A neutral Ge vacancy (site 1 of 2) in Si4Ge3Sn (Pmm2) (32-atom cell) was studied in mBJ (remark: doubtful), where its net spin magnetic moment per cell equals 0.365 μ_B and its largest local magnetic moment (spin contribution) equals 0.193 μ_B.
Ag2CuSnSe4 (I-4) was studied in HISS, where its DOS within ~0.4 eV of E_F equals 0.473 states/eV per atom.
Within r²SCAN, a (0001) film of Cu2IrMg4 (~14 Å thick, indexed on the ordered crystal's axes, outermost Mg replaced by Al) is found to have a calculated electronic band gap of 0.00 eV.
InGa2P3 (C2) was studied in HSE06, where its separation of the closest pair of atoms equals 2.362 Å.